| formula | system | method | effective coordination of Ge atoms | mean Ge bond length [Å] | effective coordination of Hf atoms | mean Hf bond length [Å] | effective coordination of Zr atoms | mean Zr bond length [Å] |
|---|---|---|---|---|---|---|---|---|
| polar orthorhombic (Pca21) Hf0.75Zr0.25O2 with Ge on 6.25% of the cation sites | stress-free, one quasi-random Hf23Zr7Ge2O64 cell | r²SCAN+rVV10 | 5.5 | 1.918 | 6.5 | 2.120 | 6.7 | 2.139 |